| compound | case | method | remark | C_Q(¹¹⁵In) [MHz] | EFG tensor asymmetry |
|---|---|---|---|---|---|
| amorphous InGaZnO4 | In atom (bonded to 6 O at 2.09 to 2.23 Å), defect-free, quenched sample 6 | DFT (r2SCAN) | such values missed their lab check, which had only other elements; a learned potential made the glass | 139 | 0.36 |